Task: estimate the PBEsol result for Co3Pd (P-3m1, No. 164) (under uniaxial strain of -3% in the [0001] direction).
Answer: density of states within about 0.4 eV of the Fermi energy 1.066 states/eV per atom, spin polarisation near the Fermi level -56.25 %, maximum spin magnetic moment on a single atom 1.915 Bohr magnetons, energy relative to the unstrained structure 11.49 meV atom⁻¹ and uniaxial stress σ (positive in tension) -10.37 GPa

Q: What does LDA give for CaMgGe (F-43m) (remark: doubtful)?
A: The hole effective mass (harmonic mean over directions) is 1.169 m_e.

Q: What does PET-OMAD-S+D3(BJ) (machine-learned potential) give for HfTiBr5Cl3 (P1) (+1.5% biaxial strain in the (001) plane)?
A: The energy relative to the unstrained structure is 1.245 meV atom⁻¹ and the average in-plane stress (tensile positive) is 0.478 GPa.

Q: What does HSE06@PBE give for SnZnS2 (R3m) (-1.2% biaxial strain in the (0001) plane)?
A: The computed band gap is 1.6 eV.

Q: What does HSE06@PBE give for ZrSn3C4 (P-43m) (+1% uniaxial strain along [001])?
A: The computed band gap is 2.7 eV.

Q: What does HSE06@PBE give for Ga2AlPAs2 (P3m1, No. 156) (+0.5% biaxial strain parallel to (0001))?
A: The computed minimum direct energy gap is 1.485 eV.

Q: What does WC give for TaHfN2 (P4/mmm)?
A: The avg. Fermi velocity vF is 10.38 10⁵ m/s.

Task: estimate the GFN1-xTB (tight binding) result for TiMoSe4 (P-6m2, No. 187) (at 6 GPa).
Answer: atomic volume 18 A^3/atom

Task: estimate the SevenNet-0+D3(BJ) (machine-learned potential) result for CaAl2ZrO6 (R32, No. 155).
Answer: formation energy from the elements -3.2 eV/atom

Task: estimate the r2SCAN result for a sheet of Si3H (+1% biaxial strain in its plane).
Answer: VBM depth below vacuum 4.9 eV

Q: What does LDA give for Ni3Fe (R-3m) (remark: doubtful: it includes the strain energy of another functional's geometry)?
A: The formation energy from the elements is 0.1 eV/atom.

Task: estimate the rVV10 result for SnSTe (P-6m2, No. 187).
Answer: density of states within about 0.4 eV of the Fermi energy 0.640 states/eV per atom

Q: What does PBE give for LuYAl2O6 (Imm2) (on the lattice of LaYAl2O6) (remark: without LO-TO splitting)?
A: The highest optical phonon frequency at Γ is 677 cm⁻¹.

Task: estimate the PBE result for Zr2CSi (Pmm2, No. 25).
Answer: avg. Fermi velocity vF 2.607 10⁵ m/s

Task: estimate the r2SCAN result for a 2D sheet of Al5InTe3Se3 (remark: doubtful).
Answer: VBM depth below vacuum 5.6 eV

Q: What does PBE0 give for Ba2TiSnO6 (P4/mmm, No. 123) (-2.25% biaxial strain parallel to (110))?
A: The computed band gap is 4.0 eV.